When Mn3 Sb1 (space group P63/mmc) is calculated with r2SCAN, the shear modulus is 36 GPa and the Young's modulus is 91 GPa.

We ran r2SCAN on In2 Mg1 Se2 Te2 (space group C2) and found that its shear modulus is 15 GPa and its Young's modulus is 37 GPa.

When Ca3FeO6 (space group R-3) is calculated with r2SCAN, the shear modulus is 39 GPa and the Young's modulus is 105 GPa.

We ran r2SCAN on Np2 O2 S1 (space group P-3m1) and found that its shear modulus is 50 GPa and its Young's modulus is 130 GPa.

When As2 Ho1 Mg1 Ni2 (space group P-3m1) is calculated with r2SCAN, the shear modulus is 49 GPa and the Young's modulus is 128 GPa.

We ran r2SCAN on half-Heusler FeTiTe and found that its shear modulus is 83 GPa and its Young's modulus is 212 GPa.

We ran r²SCAN+rVV10 on Ag2 Al2 S3 Se1 (space group C2) and found that its shear modulus is 17 GPa and its Young's modulus is 48 GPa.

We ran r2SCAN on Ag1 Rh2 Zn3 (space group Cmmm) and found that its shear modulus is 71 GPa and its Young's modulus is 187 GPa.